Computed values

Ag$_{2}$BAsS$_{4}$ (Pmn2$_{1}$)
functional: DFT-r2SCAN
⟨q$_{Bader}$⟩(Ag): 0.45 e
⟨q$_{Bader}$⟩(B): 1.60 e
⟨q$_{Bader}$⟩(As): 0.86 e
⟨q$_{Bader}$⟩(S): -0.84 e

lithium nickel silicide LiNi$_{6}$Si$_{6}$ (P6/mmm)
functional: DFT-r2SCAN
⟨q$_{Bader}$⟩(Li): 0.87 e
⟨q$_{Bader}$⟩(Ni): -0.42 e
⟨q$_{Bader}$⟩(Si): 0.28 e

thallium indium protactinium sulfide Tl$_{2}$InPaS$_{5}$ (Cmc2$_{1}$)
functional: r2SCAN+rVV10
⟨q$_{Bader}$⟩(Tl): 0.62 e
⟨q$_{Bader}$⟩(In): 1.34 e
⟨q$_{Bader}$⟩(Pa): 2.33 e
⟨q$_{Bader}$⟩(S): -0.98 e

bismuth manganese indium oxide BiMnInO$_{6}$ (P$\bar{3}$1c)
functional: r2SCAN+U
⟨q$_{Bader}$⟩(Bi): 2.62 e
⟨q$_{Bader}$⟩(Mn): 2.03 e
⟨q$_{Bader}$⟩(In): 2.06 e
⟨q$_{Bader}$⟩(O): -1.12 e

scandium bismuth antimonide Sc$_{2}$BiSb (P6$_{3}$/mmc)
functional: r2SCAN+rVV10
⟨q$_{Bader}$⟩(Sc): 1.56 e
⟨q$_{Bader}$⟩(Bi): -1.47 e
⟨q$_{Bader}$⟩(Sb): -1.65 e

Rh-Ga compound Rh$_{2}$Ga (Pnma)
functional: DFT-r2SCAN
⟨q$_{Bader}$⟩(Rh): -0.33 e
⟨q$_{Bader}$⟩(Ga): 0.67 e

lithium mercury indium fluoride LiHgInF$_{6}$ (P4$_{2}$nm)
functional: DFT-r2SCAN
⟨q$_{Bader}$⟩(Li): 0.93 e
⟨q$_{Bader}$⟩(Hg): 1.36 e
⟨q$_{Bader}$⟩(In): 2.20 e
⟨q$_{Bader}$⟩(F): -0.75 e

Cu$_{2}$ZnSiTe$_{2}$Se$_{2}$ (C2)
functional: DFT-r2SCAN
⟨q$_{Bader}$⟩(Cu): 0.31 e
⟨q$_{Bader}$⟩(Zn): 0.71 e
⟨q$_{Bader}$⟩(Si): 1.39 e
⟨q$_{Bader}$⟩(Te): -0.45 e
⟨q$_{Bader}$⟩(Se): -0.91 e

MgVP$_{2}$O$_{7}$ (P$\bar{1}$)
functional: r2SCAN+U
⟨q$_{Bader}$⟩(Mg): 1.79 e
⟨q$_{Bader}$⟩(V): 1.59 e
⟨q$_{Bader}$⟩(P): 3.88 e
⟨q$_{Bader}$⟩(O): -1.59 e

La-Rh-Ir compound La$_{2}$Rh$_{3}$Ir (R$\bar{3}$m)
functional: DFT-r2SCAN
⟨q$_{Bader}$⟩(La): 1.39 e
⟨q$_{Bader}$⟩(Rh): -0.62 e
⟨q$_{Bader}$⟩(Ir): -0.94 e

Rh-Pt-Zn-In compound RhPtZnIn (Pmmm)
functional: DFT-r2SCAN
⟨q$_{Bader}$⟩(Rh): -0.49 e
⟨q$_{Bader}$⟩(Pt): -0.89 e
⟨q$_{Bader}$⟩(Zn): 0.55 e
⟨q$_{Bader}$⟩(In): 0.83 e

Y6P5F (C2/m)
functional: DFT-r2SCAN
⟨q$_{Bader}$⟩(Y): 1.81 e
⟨q$_{Bader}$⟩(P): -1.98 e
⟨q$_{Bader}$⟩(F): -0.93 e